HfO2(-111) (monoclinic, hydroxylated, 2.3 terminal OH + 2.3 bridging OH + 2.3 H2O per nm²), Cl atom (bonded to Hf of the surface; accepting 3 H bonds from O) of reacted HCl (split into Cl (on Hf) and H (on O)), adsorbate coverage of 0.76 per nm² by r²SCAN+rVV10 (remark: other products may be lower) -> adsorbate–surface Cl–Hf bond length 2.67 Å, minimum H-to-acceptor distance in H-bonds accepted from oxygen donors 2.10 Å, height along the surface normal, measured from the adsorbate-free slab's topmost heavy atom 0.2 Å